Within PBE0-D3(BJ)//ωB97X-D3(BJ), the gas-phase ion-pair formation e⁻ + Ir(acac) → Ir⁺ + acac⁻ + e⁻ (acac: acetylacetonato) (remark: not checked against measurements; includes a large, rough spin-orbit shift; a ground state's spin is unsure) is found to have a minimum energy thermochemically required for the reaction at 0 K of 9.32 eV.

the gas-phase ion-pair formation e⁻ + SiMe(OEt)2 → Si(OEt)2⁺ + CH3⁻ + e⁻ was studied in PBE0-D3(BJ)//ωB97X-D3(BJ) (remark: not checked against measurements), where its minimum energy thermochemically required for the reaction at 0 K equals 10.07 eV.

Within CCSD(T)//ωB97X-D3(BJ), the gas-phase dissociative ionization e⁻ + TiHF → TiH⁺ + F + 2 e⁻ (remark: not checked against measurements) is found to have a minimum energy thermochemically required for the reaction at 0 K of 13.05 eV.

Within r2SCAN-D4//ωB97X-D3(BJ), the gas-phase electron-impact dissociative ionization B(NH2)2 + e⁻ → NH2⁺ + B(NH2) + 2e⁻ (remark: not checked against measurements) is found to have a minimum energy thermochemically required for the reaction at 0 K of 15.24 eV.

Within r2SCAN-D4//ωB97X-D3(BJ), the gas-phase dissociative electron attachment e⁻ + 2-C5F8 → CF3CFCCCF3⁻ + F (parent molecule: octafluoro-2-pentyne) (remark: not checked against measurements) is found to have a minimum energy thermochemically required for the reaction at 0 K of 1.44 eV.

the gas-phase dissociative ionization e⁻ + InMe2Et → InMe2 + C2H5⁺ + 2 e⁻ was studied in r2SCAN-D4//ωB97X-D3(BJ) (remark: not checked against measurements), where its minimum energy thermochemically required for the reaction at 0 K equals 10.45 eV.

Within B2GP-PLYP-D3(BJ)//ωB97X-D3(BJ), the gas-phase dissociative electron attachment e⁻ + RhCp(CO)(N2) → RhCp(CO)⁻ + N2 (remark: not checked against measurements) is found to have a minimum energy thermochemically required for the reaction at 0 K of -0.43 eV.

CF2Br⁺ formation from gas-phase CF2Br2 (e⁻ + CF2Br2 → CF2Br⁺ + Br + 2e⁻) was studied in r2SCAN-D4//ωB97X-D3(BJ), where its minimum energy thermochemically required for the reaction at 0 K equals 11.07 eV.

Within r2SCAN-D4//ωB97X-D3(BJ), the gas-phase dissociative electron attachment e⁻ + Co(CO)2(NO)(NH3) → Co(CO)2(NH3) + NO⁻ (remark: not checked against measurements) is found to have a minimum energy thermochemically required for the reaction at 0 K of 2.27 eV.

the gas-phase dissociative ionization e⁻ + B(AsH3) → B⁺ + AsH3 + 2 e⁻ was studied in B2GP-PLYP-D3(BJ)//ωB97X-D3(BJ) (remark: not checked against measurements), where its minimum energy thermochemically required for the reaction at 0 K equals 8.68 eV.

Within r2SCAN-D4//ωB97X-D3(BJ), the gas-phase dissociative electron attachment e⁻ + GaMe(NCO) → Ga(NCO)⁻ + CH3 (remark: not checked against measurements) is found to have a minimum energy thermochemically required for the reaction at 0 K of 0.51 eV.

the gas-phase dissociative ionization e⁻ + Se(OH)(OMe) → Se(OH) + OCH3⁺ (rearranged) + 2 e⁻ was studied in r2SCAN-D4//ωB97X-D3(BJ) (remark: not checked against measurements), where its minimum energy thermochemically required for the reaction at 0 K equals 9.70 eV.

Within ωB97M-V//ωB97X-D3(BJ), the H⁺ + OH⁻ ion-pair channel of gas-phase H2O under electron impact (remark: not checked against measurements) is found to have a minimum energy thermochemically required for the reaction at 0 K of 16.74 eV.

Within ωB97M-V//ωB97X-D3(BJ), the gas-phase electron-impact dissociative ionization CFBr2I + e⁻ → F⁺ + CBr2I + 2e⁻ is found to have a minimum energy thermochemically required for the reaction at 0 K of 21.85 eV.

Within B2GP-PLYP-D3(BJ)//ωB97X-D3(BJ), the reaction CHF2Br(g) + e⁻ → CHF2(g) + Br⁻(g) (remark: not checked against measurements) is found to have a minimum energy thermochemically required for the reaction at 0 K of -0.40 eV.

Within ωB97M-V//ωB97X-D3(BJ), the gas-phase electron-impact dissociative ionization ZnH2 + e⁻ → H⁺ + ZnH + 2e⁻ (remark: not checked against measurements) is found to have a minimum energy thermochemically required for the reaction at 0 K of 16.83 eV.